| crystal | case | method | remark | result |
|---|---|---|---|---|
| an isolated pair of neutral Be and V atoms | lowest electronic state found, head-on collision, by centre-of-mass energy | scalar-relativistic CCSD(T) | not checked against measurements | distance of closest approach at 3000 eV 0.1658 Å |
| an isolated pair of neutral Cl and Hf atoms | lowest electronic state found, head-on collision, by centre-of-mass energy | scalar-relativistic r²SCAN | not checked against measurements | distance of closest approach at 300 eV 0.818 Å; distance of closest approach at 1000 eV 0.583 Å; distance of closest approach at 3000 eV 0.4138 Å |
| neutral Mo atom interacting with a neutral Ru atom in vacuum | head-on impact, CM-frame energies, lowest electronic state obtained | scalar-relativistic LDA | not checked against measurements | distance of closest approach at 1000 eV 0.678 Å; distance of closest approach at 3000 eV 0.4805 Å |
| neutral Sc atom interacting with a neutral Ni atom in vacuum | head-on impact, CM-frame energies, lowest electronic state obtained | scalar-relativistic LDA | not checked against measurements | distance of closest approach at 1 eV 1.421 Å; distance of closest approach at 3 eV 1.373 Å; distance of closest approach at 10 eV 1.265 Å; distance of closest approach at 30 eV 1.109 Å; distance of closest approach at 100 eV 0.894 Å; distance of closest approach at 300 eV 0.695 Å |
| an isolated pair of neutral Ne and Se atoms | lowest electronic state found, head-on collision, by centre-of-mass energy | scalar-relativistic r²SCAN | not checked against measurements | distance of closest approach at 1000 eV 0.4399 Å; distance of closest approach at 3000 eV 0.2888 Å |
| neutral S atom interacting with a neutral Hf atom in vacuum | head-on impact, CM-frame energies, lowest electronic state obtained | scalar-relativistic MP2 | not checked against measurements; lacks spin-orbit coupling, which matters here; less sure, as one determinant describes the pair poorly | distance of closest approach at 100 eV 1.042 Å |
| neutral V atom interacting with a neutral Rb atom in vacuum | head-on impact, CM-frame energies, lowest electronic state obtained | scalar-relativistic PBE0 | not checked against measurements | distance of closest approach at 1000 eV 0.565 Å; distance of closest approach at 3000 eV 0.3897 Å |
| neutral Sb atom interacting with a neutral Ba atom in vacuum | head-on impact, CM-frame energies, lowest electronic state obtained | scalar-relativistic LDA | not checked against measurements | distance of closest approach at 1 eV 2.230 Å; distance of closest approach at 3 eV 2.121 Å; distance of closest approach at 10 eV 1.904 Å; distance of closest approach at 30 eV 1.634 Å; distance of closest approach at 100 eV 1.305 Å; distance of closest approach at 300 eV 1.016 Å |